Calculations on the (001) surface of V3Ni2 (space group I4/mmm) (9.5 Å film) with r²SCAN yield a surface energy of 3.24 J/m2.
With GGA-PBEsol, we obtain for a (001)-oriented surface of orthorhombic CaZrO3 (5.6 Å film) an electron affinity of 2.27 eV.
Calculations on a (110)-oriented surface of Hf2Au3 (space group P4/nmm) (9.9 Å film) with GGA-PBEsol yield a density of states within about 0.2 eV of the Fermi level of 0.490 states/eV per atom.
Calculations on a substitutional Zn impurity at the As site (Zn_As) (3-fold site) in Ca3Cu2Mn2As4 (space group P-3m1) (1 in 12) with r²SCAN yield a substitution energy of 3.12 eV.
With DFT-LDA, we obtain for MnCoB2 (space group Pmc21) a density of states within about 0.4 eV of the Fermi level of 0.837 states/eV per atom, a spin polarisation near the Fermi level of -16.40 % and a largest spin moment on one atom of 1.390 μB.
Calculations on YHf4Ru5 (space group P4/mmm) with GGA-PBEsol yield a density of states within about 0.2 eV of the Fermi level of 0.238 states/eV per atom.
Calculations on a (010)-oriented surface of CaPtGa2 (space group Cmcm) (5.0 Å film) with WC yield a theoretical band gap of 0.00 eV.
With r²SCAN, we obtain for the (11-20) surface of LiAuC2 (space group P-6m2) (16.9 Å film) an ionization energy of 6.04 eV.
Calculations on a substitutional Au impurity at the Ni site (Au_Ni) (12-fold site) in ZrNi12 (space group C2/m) (1 in 24) with r²SCAN yield a lattice constant a of 9.287 Å, a lattice constant b of 8.146 Å, a lattice constant c of 4.660 Å, a mean distance from the doped site to its 12 nearest neighbours of 2.644 Å and a change in volume per atom of 2.745 %.
With SCAN, we obtain for a (11-20)-oriented surface of AuAlS2 (space group R-3m) (12.3 Å film) (remark: doubtful: it includes the strain energy of another functional's geometry) a surface energy of 0.61 J/m2.
Calculations on the (100) surface of Sc2ZrO (space group Cmmm) (4.8 Å film) with r²SCAN+D3(BJ)-ATM yield a work function of 3.50 eV.
With DFT-LDA, we obtain for a (10-10)-oriented surface of Y3CuAl3Si2 (space group P-62m) (5.9 Å film) (remark: doubtful: it includes the strain energy of another functional's geometry) a surface energy of 1.48 J/m2.
Calculations on Pt2NiCu5 (space group P-4m2) with HSE yield an energy of formation of -0.12 eV/atom.
Calculations on a (110)-oriented surface of HfTi3Pd2 (space group P4mm) (6.6 Å film) with r²SCAN yield a mean distance to the nearest neighbour of 2.656 Å, a distance between the film's outermost nuclei of 4.568 Å and a shortest distance between two atoms of 2.552 Å.
Calculations on a (010)-oriented surface of Cd3S2Se (space group Cc) (10.9 Å film) with HSE yield a surface energy of 0.34 J/m2.
With PBEsol+DMFT, we obtain for Hf6MnAs2 (space group P-62m) a largest lasting moment of a d shell in the paramagnet of 0.547 μB, a largest instantaneous moment of a d shell of 1.986 μB and a mass enhancement of the quasiparticles of 1.167.